BaSr2ZrAl2O9 (P-3m1), (0001) plane strained biaxially by +1%; r2SCAN+SOC; density of states within about 0.4 eV of the Fermi level: 0.621 states/eV per atom; energy relative to the unstrained cell: 2.361 meV/atom; mean in-plane stress, positive in tension: 3.010 GPa